Calculated properties

Ta4In (space group No. 12) by DFT (r2SCAN) => mean Bader basin volume (Ta) 18.3 Å³, mean Bader basin volume (In) 20.2 Å³
K2NaIrF6 (space group No. 225) by DFT (r2SCAN) => mean Bader basin volume (K) 19.4 Å³, mean Bader basin volume (Na) 7.2 Å³, mean Bader basin volume (Ir) 13.5 Å³, mean Bader basin volume (F) 14.6 Å³
ZrMo3Fe8 (space group No. 156) by DFT (r2SCAN) => mean Bader basin volume (Zr) 13.1 Å³, mean Bader basin volume (Mo) 16.5 Å³, mean Bader basin volume (Fe) 12.5 Å³
SrCa3S4 (space group P4/mmm) by DFT (r2SCAN) => mean Bader basin volume (Sr) 17.7 Å³, mean Bader basin volume (Ca) 13.7 Å³, mean Bader basin volume (S) 33.9 Å³
WMo2Cr (space group No. 216) by DFT (r2SCAN) => mean Bader basin volume (W) 17.2 Å³, mean Bader basin volume (Mo) 15.2 Å³, mean Bader basin volume (Cr) 11.3 Å³
Ag2PdF6 (space group No. 162) by DFT (r2SCAN) => mean Bader basin volume (Ag) 17.4 Å³, mean Bader basin volume (Pd) 11.0 Å³, mean Bader basin volume (F) 13.6 Å³
LiPt7 (space group No. 225) by DFT (r2SCAN) => mean Bader basin volume (Li) 3.0 Å³, mean Bader basin volume (Pt) 16.5 Å³
ScZrCo4 (space group No. 216) by DFT (r2SCAN) => mean Bader basin volume (Sc) 10.4 Å³, mean Bader basin volume (Zr) 14.1 Å³, mean Bader basin volume (Co) 14.5 Å³
Nb3SeIBr3Cl3 (space group No. 156) by r²SCAN+rVV10 => mean Bader basin volume (Nb) 13.8 Å³, mean Bader basin volume (Se) 28.7 Å³, mean Bader basin volume (I) 37.1 Å³, mean Bader basin volume (Br) 31.4 Å³, mean Bader basin volume (Cl) 26.6 Å³
In4P6N12S (space group No. 8) by DFT (r2SCAN) => mean Bader basin volume (In) 20.6 Å³, mean Bader basin volume (P) 3.5 Å³, mean Bader basin volume (N) 15.2 Å³, mean Bader basin volume (S) 25.1 Å³
YHfCu6 (space group No. 25) by DFT (r2SCAN) => mean Bader basin volume (Y) 14.4 Å³, mean Bader basin volume (Hf) 13.8 Å³, mean Bader basin volume (Cu) 15.3 Å³
FeB-type hafnium monoboride by DFT (r2SCAN) => mean Bader basin volume (Hf) 13.8 Å³, mean Bader basin volume (B) 12.0 Å³
Ba3InP3 (space group Pnma) by r²SCAN+rVV10 => mean Bader basin volume (Ba) 28.7 Å³, mean Bader basin volume (In) 22.0 Å³, mean Bader basin volume (P) 36.8 Å³
La3RuN (space group No. 62) by DFT (r2SCAN) => mean Bader basin volume (La) 23.6 Å³, mean Bader basin volume (Ru) 32.9 Å³, mean Bader basin volume (N) 15.5 Å³
Ca4Au2Ge (space group R-3m) by DFT (r2SCAN) => mean Bader basin volume (Ca) 15.6 Å³, mean Bader basin volume (Au) 44.7 Å³, mean Bader basin volume (Ge) 34.4 Å³
AgPtAuO4 (space group Imma) by DFT (r2SCAN) => mean Bader basin volume (Ag) 20.4 Å³, mean Bader basin volume (Pt) 12.6 Å³, mean Bader basin volume (Au) 17.5 Å³, mean Bader basin volume (O) 11.2 Å³
La2RuC4 (space group No. 72) by DFT (r2SCAN) => mean Bader basin volume (La) 20.7 Å³, mean Bader basin volume (Ru) 18.6 Å³, mean Bader basin volume (C) 12.7 Å³
Ca2AlCrO5 (space group Ima2) by r²SCAN+U => mean Bader basin volume (Ca) 11.5 Å³, mean Bader basin volume (Al) 3.6 Å³, mean Bader basin volume (Cr) 7.4 Å³, mean Bader basin volume (O) 14.4 Å³
CsZnPuSe3 (space group No. 63) by r²SCAN+rVV10 => mean Bader basin volume (Cs) 38.0 Å³, mean Bader basin volume (Zn) 14.5 Å³, mean Bader basin volume (Pu) 21.2 Å³, mean Bader basin volume (Se) 36.9 Å³
Y3Ag (space group No. 71) by DFT (r2SCAN) => mean Bader basin volume (Y) 23.8 Å³, mean Bader basin volume (Ag) 37.7 Å³
Fe2Pd3Pt (space group Cmmm) by DFT (r2SCAN) => mean Bader basin volume (Fe) 10.8 Å³, mean Bader basin volume (Pd) 15.4 Å³, mean Bader basin volume (Pt) 17.6 Å³
MgZrTeO6 (space group No. 163) by DFT (r2SCAN) => mean Bader basin volume (Mg) 5.3 Å³, mean Bader basin volume (Zr) 10.2 Å³, mean Bader basin volume (Te) 8.4 Å³, mean Bader basin volume (O) 14.0 Å³
La3Ag3Bi4 (space group I-43d) by r²SCAN+rVV10 => mean Bader basin volume (La) 23.8 Å³, mean Bader basin volume (Ag) 22.5 Å³, mean Bader basin volume (Bi) 34.6 Å³
Ca3Ni2Ga3 (space group No. 63) by DFT (r2SCAN) => mean Bader basin volume (Ca) 14.8 Å³, mean Bader basin volume (Ni) 21.1 Å³, mean Bader basin volume (Ga) 26.2 Å³
RbCdF3 (rubidium cadmium fluoride) (space group No. 167) by DFT (r2SCAN) => mean Bader basin volume (Rb) 25.3 Å³, mean Bader basin volume (Cd) 13.8 Å³, mean Bader basin volume (F) 15.5 Å³
BaAg3Sn (space group No. 107) by DFT (r2SCAN) => mean Bader basin volume (Ba) 28.2 Å³, mean Bader basin volume (Ag) 24.7 Å³, mean Bader basin volume (Sn) 28.4 Å³
Sc3Rh2In4 (space group No. 174) by DFT (r2SCAN) => mean Bader basin volume (Sc) 12.0 Å³, mean Bader basin volume (Rh) 23.7 Å³, mean Bader basin volume (In) 24.1 Å³
Cu2MgAlSe4 (space group No. 121) by DFT (r2SCAN) => mean Bader basin volume (Cu) 15.1 Å³, mean Bader basin volume (Mg) 6.8 Å³, mean Bader basin volume (Al) 6.4 Å³, mean Bader basin volume (Se) 34.1 Å³
Pt3Ga5Ge (space group C2/c) by DFT (r2SCAN) => mean Bader basin volume (Pt) 23.5 Å³, mean Bader basin volume (Ga) 14.2 Å³, mean Bader basin volume (Ge) 16.2 Å³
Fe4Ni5Pt3 (space group No. 2) by DFT (r2SCAN) => mean Bader basin volume (Fe) 10.4 Å³, mean Bader basin volume (Ni) 11.1 Å³, mean Bader basin volume (Pt) 17.4 Å³
Sr2CmNbO6 (space group No. 14) by DFT (r2SCAN) => mean Bader basin volume (Sr) 16.7 Å³, mean Bader basin volume (Cm) 16.9 Å³, mean Bader basin volume (Nb) 8.9 Å³, mean Bader basin volume (O) 14.5 Å³
BiTh2N2 (space group No. 139) by DFT (r2SCAN) => mean Bader basin volume (Bi) 45.2 Å³, mean Bader basin volume (Th) 21.8 Å³, mean Bader basin volume (N) 14.2 Å³